Calculated properties

| Compound | Case | Theory | Remark | Quadrupole interaction constant C_Q of the ⁷¹Ga nucleus [MHz] |
|---|---|---|---|---|
| amorphous Ga-Zn oxide (Ga:Zn = 5:1) | Ga atom (bonded to 4 O at 1.85 to 1.95 Å), defect-free, quenched sample 5 | LAK on r2SCAN geometries | such values missed their lab check; a learned potential made the glass | 29.4 |
| amorphous Ga-Zn oxide (Ga:Zn = 1:1) | Ga atom (bonded to 4 O; 3.06 Å from the defect) at interstitial H (charge -1; as H on metal; nearest metals Zn at 1.7 Å, Zn at 1.8 Å, Ga at 3.0 Å, Ga at 3.1 Å and Ga at 3.1 Å) | LAK on r2SCAN geometries | such values missed their lab check; a learned potential made the glass; usually not the lowest form at this charge | -17.2 |